According to r²SCAN+rVV10, a neutral Ir vacancy (V_Ir) (site 2 of 2) in WRuIr2O8 [Cmm2] (24-atom cell, from the pure elements) (remark: doubtful: it includes the strain energy of another functional's geometry) has a formation energy of 1.43 eV.
At the HSE06 level, a neutral Mo interstitial in WMo3C2 [P2] (24-atom cell) shows a density of states within about 0.4 eV of the Fermi level of 0.407 states/eV per atom.
According to BLYP, an In substitutional on Al (In_Al) (site 2 of 3) in Al4CO4 [Cmc2_1] (1 in 24) has a calculated widest gap near the Fermi level of 3.702 eV and a calculated gap between filled and empty levels of 3.702 eV.
At the HSE06 level, a (110) film of VPt8 (about 12 Å thick) shows a density of states within about 0.2 eV of the Fermi level of 0.770 states/eV per atom.